DFT results

Formula & Space group & Case & Method & Elastic Debye temperature [K] \\
\hline
BaV2PdO8 & P-3, no. 147 & - & DFT (PBEsol) & 350.9 \\
Ba4MgSe5 & R-3m, no. 166 & - & DFT (PBEsol) & 209.3 \\
Zn2HfO4 & Cmmm, no. 65 & - & DFT (PBEsol) & 393.3 \\
Y4Te5Se3 & Fmm2 & - & PET-MAD-S 1.6 (machine-learned potential) & 210.9 \\
Zn5S3SeTe & Imm2, no. 44 & - & DFT (PBEsol) & 299.0 \\
Pb4CdTe5 & R-3m & - & DFT (PBEsol) & 162.9 \\
TaGa2Al & I-4m2, no. 119 & - & DFT (PBEsol) & 434.3 \\
MgCdZnTe3 & R3m & - & DFT (PBEsol) & 178.9 \\
GaAlBAs3 & P3m1 & - & DFT (PBEsol) & 400.7 \\
Ba2Ag3Ga & Pmm2, no. 25 & - & DFT (PBEsol) & 161.0 \\
CaHOAt & C2/m & - & HSE03 & 152.6 \\
cotunnite-type lead bromide & - & at 2 GPa & DFT (r2SCAN) & 139.5 \\
TlAg2InCl6 & R-3, no. 148 & - & DFT (PBEsol) & 138.2 \\
CsRbPdH4 & Pmmm, no. 47 & - & DFT (PBEsol) & 178.4 \\
ScVO4 (scandium vanadate) & P2/c, no. 13 & - & PET-OMAD-S+D3(BJ) (machine-learned potential) & 626.7 \\
ZnHfN2 & I-42d & - & PET-OMat-S (machine-learned potential) & 332.7 \\